Calculated properties

At the r²SCAN+rVV10//rev-vdW-DF2 level, the reaction BHCl2* → BHCl* + Cl* on Mo(321) (remark: the same calculation in rev-vdW-DF2 missed its lab check) shows an activation barrier relative to the adsorbed reactant of 0.08 eV and an Ea,app (from the gas-phase reactant) of -2.71 eV.
At the optB88-vdW//rev-vdW-DF2 level, the reaction RuCp(CO)* → Ru(Cp)* + CO* on Ru(0001) (remark: the same calculation in rev-vdW-DF2 missed its lab check) shows an activation barrier relative to the adsorbed reactant of 0.20 eV.